Computed values

Formula, Space group, Case, Functional, Result
Ca3PdGe3, "Cmcm, No. 63", -, PBEsol, mean density of states in a window of roughly ±0.4 eV centred on E_F 0.417 states/eV per atom
Ir3Co, "P-6m2, No. 187", "Pd incorporated on the Ir sublattice (next to 12 Ir), substitution level 1/27", PBEsol, mean density of states in a window of roughly ±0.4 eV centred on E_F 1.161 states/eV per atom; spin polarisation of the electronic states near the Fermi level 2.16 %; net spin magnetization integrated over the cell 17.12 μ_B; largest on-site spin moment 1.683 μ_B